First-principles data

| compound | symmetry | functional | remark | V/N [Å^3/atom] |
|---|---|---|---|---|
| TiFe2Al5 | I4/mmm | DFT-PBEsol | doubtful: it relaxed to a cell whose proportions differ from the given one's by over 8% | 13.7 |
| Sm2Mo2C3 | C2/m | DFT-PBEsol | - | 15.4 |
| PtNi5 | P-3m1 | DFT (r2SCAN) | - | 11.7 |
| Ni5GaAs | P4/mmm | MACE-MPA-0 (machine-learned potential) | - | 12.3 |
| Y6Al2N | Fm-3m | PET-MAD-S 1.6 (machine-learned potential) | - | 24.7 |
| ordered Sr1.5Ca0.5PtCuAl4 | Cm | DFT (r2SCAN) | - | 21.4 |
| Zr4Pd3PtSnGeSi2 | Cm | hybrid DFT (HSE06) | - | 19.4 |
| Ag4Cu5 | P-1 | r2SCAN+rVV10 | - | 13.9 |